DFT results

Q: What does r²SCAN+rVV10//rev-vdW-DF2 give for the reaction SiH2* → SiH* + H* on Mo(111) (remark: not checked against measurements)?
A: The ΔrE for separately adsorbed species is -0.37 eV.

Task: estimate the r²SCAN+rVV10 result for monoclinic (P21/c) ZrO2 with La on 12.5% of the cation sites and compensating vacancies on 3.12% of the O sites, with the dopants clustered on neighbouring sites (stress-free, Zr28La4O62 cell) (remark: a more distorted form of the stress-free monoclinic phase is lower).
Answer: β 97.6 degrees and V per cation 36.45 Å^3